Computed values

TiNbN2 (space group P4/mmm), -1% uniaxial strain along [100] by PBE (remark: doubtful) → energy relative to the unstrained structure 0.903 meV atom⁻¹
trigonal Hf1 N3 Nb1 Ti1 (space group P3m1, trigonal), biaxially strained by -0.8% in the (0001) plane by PET-MAD-S 1.6 (machine-learned potential) → energy relative to the unstrained structure 1.332 meV atom⁻¹, mean in-plane normal stress in the tension-positive convention -2.534 GPa
rhombohedral Co7 Mo3 Nb3 (space group R3m, rhombohedral), under uniaxial strain of -1% in the [0001] direction by MACE-MPA-0 (machine-learned potential) → energy relative to the unstrained structure 1.124 meV atom⁻¹, σ_uniaxial (tensile > 0) -2.729 GPa
orthorhombic ordered Sn0.125Si0.375Ge0.5 (space group Amm2, orthorhombic), -3% equibiaxial strain in (010), other strain components zero by PBEsol → energy relative to the unstrained structure 23.10 meV atom⁻¹, mean in-plane normal stress in the tension-positive convention -5.566 GPa
trigonal P2 Pb1 Si1 (space group P3m1, trigonal), biaxially strained by +0.8% in the (0001) plane by PBE+D3(BJ) → energy relative to the unstrained structure 1.263 meV atom⁻¹, mean in-plane normal stress in the tension-positive convention 1.017 GPa
high quartz (SiO2), biaxially strained by +1% in the (10-10) plane by MACE-MPA-0 (machine-learned potential) → energy relative to the unstrained structure 1.878 meV atom⁻¹, mean in-plane normal stress in the tension-positive convention 2.146 GPa
orthorhombic Al1 O4 Ta1 (space group Cmc21, orthorhombic), biaxially strained by +1.5% in the (001) plane by MACE-MPA-0 (machine-learned potential) → energy relative to the unstrained structure 4.910 meV atom⁻¹, mean in-plane normal stress in the tension-positive convention 4.292 GPa
zinc-blende CdTe (space group F-43m, cubic), biaxially strained by -3% in the (001) plane by PBEsol → energy relative to the unstrained structure 8.646 meV atom⁻¹, mean in-plane normal stress in the tension-positive convention -1.314 GPa
bct Sn (space group I4/mmm, tetragonal), biaxially strained by -2.4% in the (110) plane by GFN1-xTB (tight binding) (remark: doubtful: it relaxed to a cell whose proportions differ from the given one's by over 8%) → energy relative to the unstrained structure 14.57 meV atom⁻¹, mean in-plane normal stress in the tension-positive convention -4.166 GPa
tetragonal C2 Co6 Ge1 Zn1 (space group P4/mmm, tetragonal), biaxially strained by +1.6% in the (001) plane by r2SCAN → energy relative to the unstrained structure 7.325 meV atom⁻¹, mean in-plane normal stress in the tension-positive convention 7.169 GPa
Li2TaO2 (space group P-3m1), +3% shear strain between [010] and [100] by vdW-DF-cx → energy relative to the unstrained structure 0.947 meV atom⁻¹, tangential stress 1.334 GPa
orthorhombic Co1 Ni3 Si8 (space group Cmmm, orthorhombic), uniaxial [010] strain of +4.5%, laterally clamped by PBEsol (remark: doubtful) → energy relative to the unstrained structure 16.83 meV atom⁻¹
t-HfO2, -1.5% equibiaxial strain in (001), other strain components zero by PET-MAD-S 1.6+D3(BJ) (machine-learned potential) → energy relative to the unstrained structure 10.22 meV atom⁻¹, mean in-plane normal stress in the tension-positive convention -10.23 GPa
tetragonal Ge1 Pt2 Si1 Ti2 (space group P-4m2, tetragonal), biaxially strained by +1.5% in the (001) plane by PBEsol → energy relative to the unstrained structure 4.619 meV atom⁻¹, mean in-plane normal stress in the tension-positive convention 3.024 GPa
orthorhombic Fe2 Mn1 Ni3 (space group Pmma, orthorhombic), under uniaxial strain of -1.5% in the [001] direction by PET-OMat-S (machine-learned potential) → energy relative to the unstrained structure 0.677 meV atom⁻¹, σ_uniaxial (tensile > 0) -1.242 GPa
trigonal As1 Cd2 Mg1 P1 (space group P3m1, trigonal), under uniaxial strain of +2.4% in the [11-20] direction by PBE → energy relative to the unstrained structure 1.367 meV atom⁻¹, σ_uniaxial (tensile > 0) 0.847 GPa